{"compound": "CuNbO3F", "space_group": "P-1", "system": "(100) surface, ending in F over CuNbO2", "method": "r2SCAN meta-GGA", "surface relaxation Δz of the outer F atoms (relative to the slab center, outward positive) [Å]": 1.26}